First-principles data

Compound & Symmetry & Case & Method & Remark & Result \\
\hline
monoclinic CoSiZn2 & P21 & - & r2SCAN & the magnetic order is undecided & net moment 0.10 μB/atom \\
monoclinic As2Co2O7 & Cc & - & r2SCAN+U & - & shear modulus 44 GPa; Young's modulus 116 GPa \\
orthorhombic Cu2Mn & Cmme & - & r2SCAN & - & largest atomic moment 3.75 μB; magnetisation 0.00 T; size of the spin polarisation at Fermi level 0.00 %; lead of parallel spins over the best other order -140 meV per magnetic atom \\
trigonal CoGeNS2 & P-3m1 & - & r2SCAN+rVV10 & - & volume 13.9 Å³/atom \\
tetragonal BeFe4SiV2 & P4/mmm & (1 1 2) surface, NM calculation & r2SCAN & - & work function 4.79 eV \\
tetragonal Be2C2Si & P-4m2 & - & r2SCAN+rVV10 & - & density 2.88 g/cm³; energy above competing phases 241 meV/atom; cohesive energy 5.67 eV/atom \\
monoclinic AlGaHo & C2/m & NM calculation & r2SCAN & 4f levels left out & calculated band gap 0.00 eV \\
monoclinic O5RhSr3 & C2/c & - & r2SCAN & - & density 5.65 g/cm³; energy above competing phases 35 meV/atom; cohesive energy 5.14 eV/atom; states at Fermi level 0.28 per eV per atom \\
monoclinic B4Fe4O16Pb3Sr & Pm & - & r2SCAN+U+rVV10 & - & calculated band gap 2.39 eV \\
monoclinic InNb3 & P2/m & - & r2SCAN & - & net moment 0.00 μB/atom \\
tetragonal BaNi2O6Ti & I4/mcm & - & r2SCAN+U & - & volume 13.3 Å³/atom \\
orthorhombic Cr3SiSr & Pmma & - & r2SCAN & - & net moment 0.00 μB/atom \\
monoclinic MnO5SiY & C2/c & - & HSE06 & - & calculated least direct gap 3.73 eV; calculated band gap with spin-orbit coupling 3.52 eV \\
InZr2TiN5 & Cm & - & r2SCAN & - & calculated band gap 0.00 eV \\
tetragonal AuCu4Ni2Pd5 & P4/mmm & double counting: fixed, bands: pbesol, kelvin: 600 & PBEsol+DMFT at 600 K with a fixed double counting & - & magnetic ions' share of the states at the poorer edge of the gap by DMFT, taken as 0 if there is no gap or a wide band sets it 0.00 % \\
tetragonal Co3Fe5Ni2 & P4/mmm & - & r2SCAN & - & volume 11.4 Å³/atom \\
monoclinic MgSb2Sn2 & C2 & - & r2SCAN+rVV10 & - & calculated band gap 0.34 eV \\
monoclinic HfO4Zn2 & C2/m & - & r2SCAN & - & net moment 0.00 μB/atom \\
tetragonal H3MgNi2 & I4/mmm & - & r2SCAN & - & volume 7.7 Å³/atom \\
monoclinic GeV8W & C2/m & - & r2SCAN & - & calculated band gap 0.00 eV \\
triclinic B22Br7F2H2N22Sb5 & P1 & - & HSE06 & - & calculated least direct gap 1.49 eV \\
rhombohedral FeN6Ta3 & R-3 & - & r2SCAN+rVV10 & the magnetic order is undecided & net moment 0.30 μB/atom \\
monoclinic BaFe2O6Ti & C2/c & - & r2SCAN+U & - & calculated band gap 2.63 eV \\
orthorhombic CaCuO2 & Cmcm & - & the RPA on the spins' coupling (on r2SCAN+U's orbitals) & - & lead of parallel spins by the RPA -134 meV per magnetic atom \\